DFT results

GW (G₀W₀@PBE) gives cubic perovskite CaSnO<sub>3</sub> [Pm-3m] a calculated smallest direct gap of 4.467 eV.
HSE06@PBE gives In<sub>2</sub>GaAlS<sub>6</sub> [P-6m2] (at 1 GPa) a calculated smallest direct gap of 1.396 eV.